{"formula": "wurtzite BeS", "xc": "r²SCAN", "calculated density [g/cc]": 2.36, "atomization energy per atom [eV/atom]": 4.59, "experiment": "BeS (F-43m): cohesive energy = 199.7 kcal/mol; BeS (cubic, F-43m): density = 2.36 g/cm³ (298 K)"}
{"formula": "LiGeCl3", "sg": "R3c", "xc": "HSE06", "calculated minimum direct energy gap [eV]": 3.27}
{"formula": "B2 PtAl", "sg": "Pm-3m", "xc": "r²SCAN, for the best-conducting or the mean polarisation", "lowest plasmon energy (best-conducting or mean polarization) [eV]": 19.66}
{"formula": "yttrium niobium oxide (YNbO4)", "sg": "I4_1/amd", "xc": "HSE06", "total (electronic + ionic) dielectric constant": 13.2}
{"formula": "Ca-Mg-Pt compound CaMgPt2", "sg": "P4/mmm", "xc": "r²SCAN, from the optical spectrum", "free-carrier plasma frequency ωp [eV]": 6.00}
{"formula": "Ca-Ir-Al compound CaIrAl", "sg": "Cmcm", "xc": "r²SCAN", "calculated density [g/cc]": 7.21, "energy above the convex hull of competing phases [meV atom⁻¹]": 27, "atomization energy per atom [eV/atom]": 4.99, "density of states at the Fermi energy [per eV per atom]": 0.42}
{"formula": "Hf2HgB2Te", "sg": "P3m1", "case": "wavelength: 1064, thickness: 10", "xc": "r²SCAN, from the optical spectrum", "free-carrier plasma frequency ωp [eV]": 4.73}
{"formula": "calcium iodide (CaI2)", "sg": "P-3m1", "case": "temperature: 300", "xc": "Boltzmann equation in PET-MAD, on a structure that the potential relaxed and DFT didn't", "Tr(κL)/3 at 300 K (BTE, ML interatomic potential) [W/m-K]": 0.78, "largest eigenvalue of the κl tensor at 300 K (MLIP + BTE) [W/m-K]": 0.88, "κL along the lowest-κ direction at 300 K (MLIP, BTE) [W/m-K]": 0.59, "MLIP-based Boltzmann-transport lattice thermal conductivity anisotropy (highest/lowest direction) at 300 K": 1.48, "average lattice thermal conductivity without isotope scattering at 300 K from the Boltzmann transport equation with a machine-learned interatomic potential [W/m-K]": 0.79, "MLIP-BTE average phonon linewidth normalized by frequency at 300 K [%]": 2.7}